formula; space group; theory; result
MnMgB4; Pbam; r2SCAN; "d_NN(B–B) 1.70 Å; shortest Mn–B distance 2.15 Å; shortest Mg–B distance 2.48 Å"
Cu2SrSbAs; P4/nmm; r2SCAN; "shortest Cu–As distance 2.50 Å; shortest Cu–Sb distance 2.62 Å; shortest Sr–As distance 3.32 Å"
CrCuBaF7; Cc; r2SCAN+U; "shortest Cu–F distance 1.84 Å; shortest Cr–F distance 1.86 Å; shortest Ba–F distance 2.67 Å"
NH4(C2HO4)(C2H2O4)·2H2O; P-1; r2SCAN+rVV10; "shortest H–O distance 0.97 Å; shortest H–N distance 1.02 Å; shortest C–O distance 1.23 Å"
Ir3RuCa2Ba6O18; Cm; r2SCAN; "shortest Ru–O distance 1.87 Å; shortest Ir–O distance 1.88 Å; shortest Ca–O distance 2.21 Å; shortest Ba–O distance 2.83 Å"
Cs5K3Cl8; R-3m; r2SCAN+rVV10; "shortest K–Cl distance 3.20 Å; shortest Cs–Cl distance 3.34 Å"
Sn2PdMg; P21/m; r2SCAN; "shortest Pd–Sn distance 2.78 Å; shortest Mg–Pd distance 2.88 Å"
Pd2Sr6O; P21/c; r2SCAN; "shortest Sr–O distance 2.57 Å; shortest Sr–Pd distance 3.05 Å"
C22H27CoO6Ti; P1; r2SCAN+rVV10; "shortest H–C distance 1.08 Å; shortest C–O distance 1.16 Å; shortest Co–C distance 1.74 Å; shortest Ti–O distance 1.79 Å"
Au3Zr5S; P63/mcm; r2SCAN; "shortest Zr–S distance 2.56 Å; d_NN(Zr–Zr) 2.81 Å; shortest Zr–Au distance 2.94 Å"
PuYbLi2F8; I-4; r2SCAN; "shortest Li–F distance 1.90 Å; shortest Yb–F distance 2.27 Å; shortest Pu–F distance 2.32 Å"
PdCaP; P-6m2; r2SCAN; "shortest Pd–P distance 2.35 Å; shortest Ca–P distance 3.13 Å; shortest Ca–Pd distance 3.13 Å"
Hf2Ni21B6; Fm-3m; r2SCAN; "shortest Ni–B distance 2.06 Å; d_NN(Ni–Ni) 2.38 Å; shortest Hf–Ni distance 2.46 Å"
PuRb2O3; C2/m; r2SCAN; "shortest Pu–O distance 2.27 Å; shortest Rb–O distance 2.70 Å"
Ga12RhY4; Im-3m; r2SCAN; "shortest Rh–Ga distance 2.50 Å; d_NN(Ga–Ga) 2.78 Å; shortest Y–Ga distance 3.03 Å"
Ir6RhMn2; C2/m; r2SCAN; "d_NN(Ir–Ir) 2.64 Å; shortest Mn–Rh distance 2.68 Å"
SrBiRhO6; P-31c; r2SCAN; "shortest Rh–O distance 1.95 Å; shortest Bi–O distance 2.13 Å; shortest Sr–O distance 2.53 Å"
InMg2Ba; Cmcm; r2SCAN; "shortest Mg–In distance 2.95 Å; shortest Ba–Mg distance 3.64 Å"
CuAuF4; P-1; r2SCAN; "shortest Cu–F distance 1.87 Å; shortest Au–F distance 2.07 Å"
ZnAuRhMg; Pmmm; r2SCAN; "shortest Mg–Au distance 2.70 Å; shortest Rh–Zn distance 2.70 Å"
ordered Ba0.5Sr0.5MgF4; I-4; r2SCAN; "shortest Mg–F distance 1.89 Å; shortest Sr–F distance 2.51 Å; shortest Ba–F distance 2.63 Å"
Hf6CN; P-31c; r2SCAN; "shortest Hf–N distance 2.24 Å; shortest Hf–C distance 2.26 Å"
CuPdCoZr2; P21/m; r2SCAN; "d_NN(Co–Co) 2.37 Å; shortest Co–Cu distance 2.48 Å; shortest Zr–Co distance 2.62 Å; shortest Pd–Cu distance 2.68 Å"
ordered YSe0.75S0.25; Pm-3m; r2SCAN; "shortest Y–S distance 2.85 Å; shortest Y–Se distance 2.85 Å"
PtBa4Si3; Pmm2; r2SCAN; "shortest Pt–Si distance 2.38 Å; d_NN(Si–Si) 2.53 Å; shortest Ba–Si distance 3.33 Å; shortest Ba–Pt distance 3.35 Å"
Sn2GaSr2; C2/m; r2SCAN; "shortest Ga–Sn distance 2.81 Å; shortest Sr–Sn distance 3.26 Å; shortest Sr–Ga distance 3.35 Å"
NaLiZn2F8; C2/m; r2SCAN; "shortest Zn–F distance 1.84 Å; shortest Li–F distance 2.00 Å; shortest Na–F distance 2.18 Å"
ordered RhSb0.5As0.5; Pmc21; r2SCAN; "shortest Rh–As distance 2.37 Å; shortest Rh–Sb distance 2.62 Å"
AuPd3Ca2As4; P-4m2; r2SCAN; "shortest Pd–As distance 2.43 Å; shortest Au–As distance 2.62 Å; shortest Ca–As distance 3.29 Å"
C16H11N5S2; P-1; r2SCAN+rVV10; "shortest H–N distance 1.03 Å; shortest C–H distance 1.08 Å; d_NN(N–N) 1.27 Å; shortest C–N distance 1.32 Å; d_NN(C–C) 1.36 Å; shortest C–S distance 1.70 Å"
Zn4CoY5; P4/mmm; r2SCAN; "shortest Y–Co distance 2.98 Å; shortest Y–Zn distance 3.07 Å"
VBaF5; C2/c; r2SCAN+U; "shortest V–F distance 1.89 Å; shortest Ba–F distance 2.56 Å"